Simulation summary

PBE predicts that La2Au2GePb in P3m1 has a crystallographic density Dx of 10.20 g/cm3, a mean distance to the closest neighbouring atom of 2.942 Å, a unit-cell parameter a of 4.757 Å, a lattice constant c of 7.909 Å and a Pb-site bond length averaged over the 3 nearest neighbours of 2.857 Å.
PBE+D3(BJ) gives MoNbS4 in P-6m2 (biaxial ε∥ = +2%, (0001) plane) a (0001) out-of-plane strain of -0.441 %.